formula, system, theory, remark, result
bare Ru(0001), "C atom (in CO; bonded to O, and to 3 Ru of the surface) of reacted W(CO)6 (split into C5O5W (on Ru) and CO (on Ru)), coverage 0.99 per nm²", r²SCAN ΔSCF on r²SCAN+rVV10 geometries, "its lab check passed, but had no case like this; other products may be lower", "E_B(C 1s) (E_F = 0, calibrated to one experimental line) 285.07 eV"
"dried amorphous SiO2 surface with strained, exposed Si and a free OH density of 1.4 nm⁻²", "C atom (in C4H8O; bonded to 3 H and C) of reacted butanal (inserted into a surface Si-O bond), surface coverage 0.69 nm⁻²", HSE06 ΔSCF on r²SCAN+rVV10 geometries, "its lab check passed, but had no case like this; one small patch, and a learned potential made the glass; the surface is metastable, as it has a lower form; other products may be lower", binding energy E_b of the carbon 1s level with respect to the vacuum level of the surface without adsorbates (calibrated to one measured line) 290.27 eV
fluorinated m-HfO2(-111) at a coverage of 18.3 F atoms nm⁻², "C atom (bonded to H and 2 O) of intact adsorbed HCOOH, surface coverage 0.76 nm⁻²", PBEsol ΔSCF on r²SCAN+rVV10 geometries, "its lab check passed, but had no case like this; the surface is metastable, as it has a lower form; a bond of the surface opens; less sure, as electrons probably drifted into a level that the hole pulls down", binding energy E_b of the carbon 1s level with respect to the vacuum level of the surface without adsorbates (calibrated to one measured line) 296.22 eV